crystal; space group; case; method; remark; smallest-magnitude ¹¹⁹Sn A-tensor principal component [MHz]; intermediate-magnitude principal value of the ¹¹⁹Sn hyperfine tensor [MHz]; largest-magnitude principal value of the ¹¹⁹Sn hyperfine tensor [MHz]
rutile SnO2; -; Ca_Sn, charge +1, spin 3/2, about Cs symmetry, nucleus: Sn with 6 O at 2.00 to 2.11 Å, 2.09 Å from the atom with the most spin; HSE06; "the ground state is unsure; the isotropic part lacks core polarization"; 112; 113; 114
α-quartz SiO2; P3221; Sn_Si-Cu_i complex, charge 0, spin 1/2, about C1 symmetry, nucleus: Sn with 4 O at 1.96 to 2.11 Å, part of the defect and with the most spin; HSE06; "this charge is never the stable one; the isotropic part lacks core polarization"; -15252; -15268; -15884